Crystal; Space group; Functional; Magnetic moment [μB per atom]
tetragonal Mn4Fe2GaGe; No. 115; r²SCAN; 0.30